Computed values

monoclinic In₅GaP₄Sb₂ (Cm), (001) in-plane biaxial strain of -0.8%
functional: HSE06
calculated band gap: 0.47 eV

GaInO3 (P2/m)
functional: HSE06
calculated band gap: 2.31 eV
experimental value: GaInO3 (β-Ga2O3 type, C2/m): band gap = 3.3 eV (approximate)

orthorhombic CO (Pnma), P = 0.5 GPa
functional: BEEF-vdW
calculated band gap: 5.65 eV

monoclinic CuCdGaS₃ (Cc), P1-ordered, unlike-pair fraction 71%
functional: HSE06
calculated band gap: 1.52 eV